Formula & Symmetry & System & Functional & Result \\
\hline
TaNb2C3 & I4/mmm & (001) surface, 13.5 Å film & r2SCAN meta-GGA & work function 3.51 eV \\
GeSi$_{3}$O$_{8}$ & Cmmm & N$_{\mathrm{O}}$ (site 3 of 3), site fraction 1/32 & DFT (PBE) & net spin moment of the cell 1 μB; largest spin moment on one atom 0.910 μB \\
HfZrSiGeO$_{8}$ & I$\bar{4}$ & Nb$_{\mathrm{Zr}}$, site fraction 1/4 & BLYP & net spin moment of the cell 0.998 μB; largest spin moment on one atom 0.841 μB \\
InGaSSe & Cm & sheet, 2 layers & PBE+D3(BJ) & cleavage energy 0.30 J/m² \\